Simulation summary

| Formula | Space group | System | Method | Remark | Result |
|---|---|---|---|---|---|
| isolated Se⁰–Ir⁰ atom pair | - | lowest state found, referenced to the free atoms | scalar-relativistic Hartree-Fock | not checked against measurements; lacks spin-orbit coupling, which matters here | interaction energy (1.8 Å apart) 2.839 eV; interaction energy (2 Å apart) -0.274 eV |
| m-hafnium oxide | - | Cr substituting for Hf, spin magnetic moments of 1 and 2 μB in charge states +1 and 0, respectively | HISS | this method missed its lab check | transition level above valence band (+1/0) 0.77 eV; transition level below conduction band (+1/0) 5.81 eV |
| HfSiO$_{4}$ on (001) silicon | - | O atom (bonded to 1 Si at 1.61 Å and 1 Hf at 1.98 Å with an angle of 148°; 5.4 Å into the amorphous HfSiO4 from the interface) in a stack | PBEsol ΔSCF on HSE06 geometries | atoms' shifts narrowly missed their lab check; one small model of the interface | core-level O 1s binding-energy shift (relative to the mean line inside the amorphous HfSiO4) -0.55 eV; initial-state part of the O 1s shift (relative to the mean line inside the amorphous HfSiO4) -0.48 eV; final-state (screening) part of the O 1s shift (relative to the mean line inside the amorphous HfSiO4) -0.07 eV |
| 2H-tungsten disulfide | P6$_{3}$/mmc, #194 | I substituting for S, under the most favourable growth conditions for the dopant, Δμ_I = -1.06 eV and Δμ_S = -1.37 eV relative to the elemental phases | r2SCAN+rVV10 with HSE06 band edges | not converged with the cell's size; not checked against measurements | formation energy with Fermi level at valence band top (charge +1) 1.63 eV; formation energy with Fermi level at valence band top (charge 0) 2.80 eV; formation energy with Fermi level at valence band top (charge -1) 4.29 eV; formation energy with Fermi level in mid gap 2.42 eV |